When a-Ge₅Sb₂Te₃ is calculated with r2SCAN+rVV10 (remark: a learned potential made the glass), the density (d) is 5.566 g cm⁻³, the Young's modulus E is 36.6 GPa, the mean coordination number ⟨r⟩ is 3.27, the mean nearest-neighbour bond distance is 2.653 Å and the energy of formation ΔE_f is 0.109 eV/atom.

When a-Zr₅TaN₄ is calculated with r2SCAN (remark: a learned potential made the glass), the density (d) is 7.600 g cm⁻³ and the energy of formation ΔE_f is -1.21 eV/atom.